Simulation summary

Q: What does optB88-vdW//r²SCAN+rVV10 give for the reaction Mo(cht)(CO)3 → Mo(cht)(CO)2* + CO* (Mo(cht)(CO)3 = tricarbonyl(cycloheptatriene)molybdenum) on clean (0001) surface of cobalt (cell footprint 0.84 nm²) (remark: not checked against measurements)?
A: The ΔE$_{rxn}$ (separated reactants → adsorbed products, surface annealed) is -3.20 eV.

Task: estimate the transition-state theory on ωB97M-V//r²SCAN+rVV10 result for H2O adsorbed on a full inhibitor layer of 2,2,6,6-tetramethyl-3,5-heptanedione (enol) (bound by Hthd + NH2* → C11H19O2* + NH3; 1.7 per nm²) on a-Si$_{3}$N$_{4}$ with 4.3 NH$_{2}$/nm² and 4.3 NH/nm² (lateral cell area 1.16 nm², under 10 Pa of gas) (remark: r2SCAN+rVV10 missed its lab check on layers' densities and losses; one patch of a glass that a learned potential made; the slab has a lower form).
Answer: log10 θ$_{eq}$ of the intact molecule at 250 °C, neglecting reactions -9.5